According to HSE, a near-interfacial H_i defect in a heterostructure of HfO2/SiO2 on Si0.75Ge0.25(001) epitaxially strained to Si (1.6 Å into the amorphous SiO2 from interface 1, the upper (001) face of Si0.75Ge0.25 against SiO2, bonded to 1 O at charge +1, bonded to 1 Si at charge -1) (remark: one site in one model; shallow levels aren't counted) has a stable charge state q for EF anywhere in the Si0.75Ge0.25 band gap of -1 e.
According to HISS, an O vacancy near the SiO2/Si0.75Ge0.25(001) interface, Si0.75Ge0.25 coherently strained to Si (0.3 Å deep in Si0.75Ge0.25, measured from interface 1, 2-fold coordinated by Si) (remark: one site in one model; shallow levels aren't counted) has a stable charge state q for EF anywhere in the Si0.75Ge0.25 band gap of 0.00 e.